compound  space group  case  method  remark  result  experimental value
2H-copper(I) aluminate  -  Pd substitutional on Al (PdAl), substitution level 1/8  HSE06 hybrid DFT  doubtful: the run may have ended in a false, metastable or unconverged electronic or spin state  calculated widest gap near the Fermi level 0.769 eV; calculated gap between filled and empty levels 0.000 eV; net spin moment of the cell 0.500 μB; largest spin moment on one atom 0.386 μB  -
Pt$_2$Cu$_3$  No. 12  Co substitutional on Pt (CoPt), substitution level 1/12  HSE06 hybrid DFT  -  density of states within about 0.4 eV of the Fermi level 0.313 states/eV per atom; spin polarisation near the Fermi level -1.74 %; net spin moment of the cell 2.858 μB; largest spin moment on one atom 2.513 μB  -
SrZn$_2$Al$_2$  -  thin film exposing the (100) face, ~8 Å thick, indexed on the ordered crystal's axes, outermost Al replaced by Si  GGA-PBEsol  doubtful  density of states within about 0.2 eV of the Fermi level 0.361 states/eV per atom  -
SrNiF$_4$  -  thin film exposing the (010) face, ~7 Å thick, indexed on the ordered crystal's axes, outermost F replaced by H  GGA-PBEsol  -  electron affinity 4.65 eV  -
Sc2SbSe  R-3m  Ta substituting for Sc, 1 in 14  r2SCAN meta-GGA  -  density of states within about 0.4 eV of the Fermi level 0.403 states/eV per atom  -
InBiS  C2/m  -  HSE06+D3  -  calculated band gap 1.21 eV  -
Y$_2$Pd$_5$Cu$_5$  No. 47  Ni substitutional on Pd (NiPd) (next to 4 Cu, 5 Pd and 3 Y), substitution level 1/10  HSE06 hybrid DFT  -  substitution energy 0.97 eV  -
SrRuSi2  P21/m  (010) surface, 8.1 Å film  GGA-PBEsol  -  work function 3.57 eV  -
TaAg$_6$Pt$_2$  No. 71  -  EAM (force field)  -  elastic Debye temperature 202.7 K  -
ZrGe$_4$SiN$_8$  No. 160  neutral N vacancy (VN) (next to 3 Ge and 1 Si), simulation box of 28 atoms  TPSS  -  calculated gap between filled and empty levels 0.000 eV  -
silicon dioxide (SiO$_2$)  No. 72  Bi substitutional on Si (BiSi) (site 1 of 2), substitution level 1/12  r2SCAN meta-GGA  -  net spin moment of the cell 1 μB; largest spin moment on one atom 0.258 μB  -
Sr$_2$AgCu$_3$As$_4$  No. 115  neutral Cu vacancy (VCu) (4-fold site), simulation box of 30 atoms  r2SCAN+D3(BJ)  -  density of states within about 0.4 eV of the Fermi level 0.359 states/eV per atom  -
Sr2MgTeO6  C2/m  Bi substituting for Sr, 1 in 6  r2SCAN+D3(BJ)+SOC  doubtful: it includes the strain energy of another functional's geometry  substitution energy 7.44 eV  -
ordered GeSe$_{0.5}$Te$_{0.5}$  No. 160  neutral Te vacancy (VTe), 28-atom supercell, elemental reference states  N12  doubtful: it includes the strain energy of another functional's geometry  formation energy 2.33 eV  -
AgZn$_2$AlSe$_4$  No. 121  (100) surface plane, 11.5-Å-thick slab  HISS  -  calculated band gap 2.33 eV  -
CsHf2Br9  P2/c  S substituting for Br (site 2 of 5), 1 in 36  HSE06 hybrid DFT  -  substitution energy 2.30 eV  -
Sr4Pd5Zn3  P-6m2  Hg substituting for Zn (site 2 of 2), 1 in 9  SevenNet-l3i5 (machine-learned potential)  -  substitution energy -0.14 eV  -
Cu4P3Se4  P-1  As substituting for P (site 2 of 3), 1 in 12  DFT-LDA  -  calculated widest gap near the Fermi level 0.764 eV; calculated gap between filled and empty levels 0.764 eV  -
RuRhCoAl  No. 156  (11-20) surface plane, 5.4-Å-thick slab  DFT-LDA  -  work function 4.67 eV  -
Al$_6$AsSb$_5$  No. 5  -  PET-MAD-S 1.6 (machine-learned potential)  -  shear modulus (Hill average) 29.13 GPa; Young's modulus (Hill average) 73.87 GPa; Poisson's ratio (Hill average) 0.268; Vickers hardness (empirical estimate) 4.399 GPa; longitudinal speed of sound in a polycrystal 4.718 km/s; transverse speed of sound in a polycrystal 2.657 km/s  -
CaCu$_2$Si  No. 166  (10-10) surface plane, 4.7-Å-thick slab  GGA-PBEsol  -  density of states within about 0.2 eV of the Fermi level 0.600 states/eV per atom  -
LaYCu$_2$Si$_2$  No. 164  -  GGA-PBEsol  -  formation energy -0.68 eV/atom  -
ScAgSe$_2$  No. 19  -  HSE06 hybrid DFT  -  lattice constant a 3.998 Å; lattice constant b 6.804 Å; lattice constant c 13.19 Å; density 5.752 g/cm³; mean distance to the nearest neighbour 2.702 Å; shortest distance between two atoms 2.697 Å  density = 5.33 g/cm³ (orthorhombic, AgErSe2 type, X-ray density)
Ta$_5$WMo$_6$  No. 71  (001) surface plane, 13.5-Å-thick slab  r2SCAN meta-GGA  -  mean distance to the nearest neighbour 2.730 Å; distance between the film's outermost nuclei 11.23 Å; shortest distance between two atoms 2.698 Å  -